Calculated properties

formula & space group & functional & result \\
\hline
CdBiCsCl6 & P312, #149 & r2SCAN+rVV10 & electrons per atom (filled shells, Cs 5p) 6.0; band centre from the valence band top (filled shells, Cs 5p) -6.08 eV; electrons per atom (filled shells, Bi 6s) 2.0; band centre from the valence band top (filled shells, Bi 6s) -8.58 eV; electrons per atom (filled shells, Bi 6p) 1.8; electrons per atom (filled shells, Cd 4d) 10 \\
TlTi3N & Pm-3m, #221 & DFT (r2SCAN) & electrons per atom (filled shells, N 2p) 4.2; band centre from the Fermi level (filled shells, N 2p) -5.48 eV \\
ZnRhTiMg & F-43m, #216 & DFT (r2SCAN) & electrons per atom (filled shells, Ti 3d) 3.1; band centre from the Fermi level (filled shells, Ti 3d) -1.76 eV; electrons per atom (filled shells, Rh 4d) 8.6; band centre from the Fermi level (filled shells, Rh 4d) -2.72 eV; electrons per atom (filled shells, Zn 3d) 9.9; band centre from the Fermi level (filled shells, Zn 3d) -7.46 eV \\
Ca4Ge5Si2 & P2/m, #10 & DFT (r2SCAN) & electrons per atom (filled shells, Ge 4s) 1.6; band centre from the Fermi level (filled shells, Ge 4s) -8.46 eV; electrons per atom (filled shells, Ge 4p) 3.2; band centre from the Fermi level (filled shells, Ge 4p) -2.96 eV; electrons per atom (filled shells, Si 3p) 3.3; band centre from the Fermi level (filled shells, Si 3p) -3.81 eV \\
Mg2FeNbO6 & R3 & r2SCAN+U & electrons per atom (filled shells, Fe 3d) 5.6; band centre from the valence band top (filled shells, Fe 3d) -5.47 eV; electrons per atom (filled shells, Nb 4d) 2.5; band centre from the valence band top (filled shells, Nb 4d) -3.92 eV; electrons per atom (filled shells, O 2p) 5.2; band centre from the valence band top (filled shells, O 2p) -2.41 eV \\
Fe2Rb4S5 & P-1, #2 & r2SCAN+rVV10 & electrons per atom (filled shells, Rb 4p) 6.0; band centre from the valence band top (filled shells, Rb 4p) -10.75 eV; electrons per atom (filled shells, Fe 3d) 6.2; band centre from the valence band top (filled shells, Fe 3d) -3.68 eV; electrons per atom (filled shells, S 3p) 5.1; band centre from the valence band top (filled shells, S 3p) -2.06 eV \\
PdYGe & Imm2, #44 & DFT (r2SCAN) & electrons per atom (filled shells, Ge 4p) 3.1; band centre from the Fermi level (filled shells, Ge 4p) -2.84 eV \\
NiTi2P5 & Pnma, #62 & DFT (r2SCAN) & electrons per atom (filled shells, Ti 3d) 3.0; band centre from the Fermi level (filled shells, Ti 3d) -2.48 eV; electrons per atom (filled shells, Ni 3d) 8.8; band centre from the Fermi level (filled shells, Ni 3d) -2.75 eV; electrons per atom (filled shells, P 3p) 3.6; band centre from the Fermi level (filled shells, P 3p) -4.35 eV \\